First-principles data

triclinic Na₆Be₈O₁₁ (sodium beryllium oxide) (P-1, triclinic); HSE06; electronic permittivity 2.44; refractive index 1.56; birefringence 0.047; reflectance below the gap 0.048; electronic polarisability 19.8 Å³ per formula unit
tetragonal MgAl₂GeN₄ (I-42m, tetragonal); r²SCAN; electronic permittivity 4.49; ionic permittivity 3.78; refractive index 2.12; birefringence 0.049; reflectance below the gap 0.129; electronic polarisability 11.3 Å³ per formula unit
cubic Sr₂MgWO₆ (strontium magnesium tungsten oxide) (Fm-3m, cubic); HSE06; electronic permittivity 3.87; refractive index 1.97; birefringence 0.000; reflectance below the gap 0.106; electronic polarisability 14.5 Å³ per formula unit
orthorhombic LaYO₃ (lanthanum yttrium oxide) (Ibca, orthorhombic); HSE06; electronic permittivity 3.62; refractive index 1.90; birefringence 0.009; reflectance below the gap 0.097; electronic polarisability 9.25 Å³ per formula unit